DFT results

PET-OMat-S (machine-learned potential) predicts that Ga3P2As (I-4m2, No. 119) (biaxially strained by -1% in the (001) plane) has a lowest zone-centre optic mode frequency (negative when imaginary) of 79.56 cm-1.
RPA@r²SCAN predicts that SnPbTe2 (P4/mmm, No. 123) has an energy of mixing ΔE_mix (reference states: PbTe and SnTe, both in space group Fm-3m) of 8.925 meV atom⁻¹.
MS2 gives CaRuPdIn (F-43m, No. 216) (remark: doubtful: it includes the strain energy of another functional's geometry) a ΔHf of -0.14 eV atom⁻¹.
r2SCAN gives GaAl2BN4 (I-42m) (at 6 GPa) an a of 4.212 Å, a cell length c of 8.237 Å, a calculated density of 4.330 g/cm3, a mean distance to the closest neighbouring atom of 1.712 Å, a shortest B–neighbor distance in the first coordination shell of 1.605 Å and a maximum distance from B to its first-shell neighbors of 1.605 Å.